Calculated properties

Task: estimate the DFT-PBEsol result for a sheet of ZrSnSe2Te2.
Answer: electronic density of states near the Fermi level (within about 0.2 eV) 0.264 states/eV per atom

Task: estimate the rev-vdW-DF2 result for ordered InSe0.75S0.25 (#8).
Answer: atomic volume 29.0 Å3/atom

Q: What does PET-OMat-S (machine-learned potential) give for TaV2N3 (P-6m2)?
A: The frequency of the lowest Γ-point optical mode (negative values denote imaginary frequencies) is 164.8 cm-1.

Task: estimate the DFT (LDA) result for Ti2TaAl3 (P4/mmm).
Answer: ΔE_f -0.36 eV atom⁻¹

Task: estimate the rev-vdW-DF2 result for LuSBr (Pmmn).
Answer: atomic volume 27.5 Å3/atom

Task: estimate the PET-OMat-S (machine-learned potential) result for Ni2PdPtGe4 (#6) (uniaxial strain ε = -3.6% along [010]).
Answer: atomic volume 15.2 Å3/atom

Q: What does DFT-r2SCAN give for Pt2Co3Mn3 (#99) (-2% biaxial strain parallel to (001)) (remark: not the ground state)?
A: The calculated energy gap is 0.00 eV.

Q: What does PET-OMat-S+D3(BJ) (machine-learned potential) give for ordered AlSe0.625S0.375 (#6)?
A: The K_0 is 30 GPa.